transition-state theory on optB88-vdW//r2SCAN+rVV10 (no better than guessing on published processes) gives the initial uptake of (ethylcyclopentadienyl)(pyrrolyl)ruthenium after the inhibitor acetylacetone (enol) (100 Pa; a layer with a one-molecule gap in each cell wherever it stays) on bare Ru(0001) surface versus a methylated amorphous SiO2 surface used to model SiOCH, with 2.8 Si-CH3 and 1.4 OH per nm² (precursor at 10 Pa) (remark: r2SCAN+rVV10 missed its lab check on sticking probabilities; first steps on ideal surfaces, not a film's selectivity; one patch of a glass that a learned potential made; the slab may have a lower form; this approach missed its lab check on selectivity; uptake on Ru(0001) is rough) a log10 of the ratio of the uptake rate on Ru(0001) to that on SiOCH at 150 °C of 10.0.